Computed values

When the band of the rock of PH2 bonded to Si (one mode per cell) at the reacting site after the step PH3(g) → PH2* + H* (at two neighbouring top atoms (bare Si and bare Si)) on otherwise H-passivated (111) surface of Si (supercell cross-section 1.2 nm²) is calculated with rev-vdW-DF2 (remark: not checked against measurements; the product may have lower forms), the infrared intensity (per cell, field normal to the surface) is 0.0 km/mol.
When the band of the C-C stretch of CH bonded to two C and Ru (mixed with the skeletal bend at Ru bonded to five C and two O; the lower in wavenumber of 2 such; one mode per cell) at the reacting site after the step O-H* + RuCp2 → O-Ru(C5H5)* + CpH on α-cristobalite SiO2(101) surface with 4.9 single silanol groups per nm² (supercell cross-section 1.6 nm²) is calculated with DFT (PBEsol) (remark: not checked against measurements; the product may have lower forms; rough, from few k-points), the infrared intensity (per cell, summed over both in-plane directions) is 1.6 km/mol.